DFT results

compound, space group, system, functional, result
Ti4C3N, R-3m, "neutral V_N center, under nitrogen-rich conditions", r2SCAN meta-GGA, unrelaxed formation energy 3.34 eV; change of net moment 0.0 μB
ZrTi2O, Cmmm, "neutral V_O center, under oxygen-rich conditions", r2SCAN meta-GGA, unrelaxed formation energy 6.43 eV; change of net moment 0.0 μB
ScMn6Ge6, P6/mmm, "neutral Sc vacancy, Sc-rich", r2SCAN meta-GGA, unrelaxed formation energy 3.92 eV; change of net moment 0.0 μB
BaAgSF, P4/nmm, "neutral V_F center, under fluorine-rich conditions", r2SCAN meta-GGA, unrelaxed formation energy 6.69 eV
Ag2ZnGeS4, Pmn21, "neutral V_S center, 2a site (0, 0.38, 0.84), S-rich conditions", r2SCAN meta-GGA, unrelaxed formation energy 2.77 eV; change of net moment 0.0 μB
Li2Ta4O11, R-3c, "neutral V_O center, O-rich growth conditions, 12c site at fractional coordinates (0, 0, 0.09)", r2SCAN meta-GGA, unrelaxed formation energy 5.76 eV; change of net moment 0.0 μB
Mn5Ge2, Ibam, "neutral V_Ge center, under germanium-rich conditions", r2SCAN meta-GGA, unrelaxed formation energy 2.62 eV; change of net moment 1 μB
Ir3Si2, P-3m1, "neutral V_Si center, under silicon-rich conditions", r2SCAN meta-GGA, unrelaxed formation energy 3.94 eV; change of net moment 0.0 μB
Y6CN2, C2/m, "neutral V_Y center, Y-rich chemical potentials, position 4i, (x, y, z) = (0.3, 0, 0.37)", r2SCAN+rVV10, unrelaxed formation energy 3.76 eV; change of net moment 3 μB
γ-TeO2, -, "neutral V_O center, 4a site (0.17, 0.25, 0.22), O-rich conditions", r2SCAN meta-GGA, unrelaxed formation energy 2.95 eV; change of net moment 0.0 μB
Sc4Rh7Ge6, Im-3m, "neutral V_Sc center, under scandium-rich conditions", r2SCAN meta-GGA, unrelaxed formation energy 4.19 eV; change of net moment 0.0 μB
SrPd3O4, Pm-3n, "neutral V_Sr center, under strontium-rich conditions", r2SCAN meta-GGA, unrelaxed formation energy 7.73 eV; change of net moment 0.0 μB